C<sub>18</sub>H<sub>4</sub>Cl<sub>4</sub>As<sub>4</sub>S<sub>4</sub> (P-1), +3% strain applied along the [001] axis by rVV10 → mean atomic volume 15.9 Å^3/atom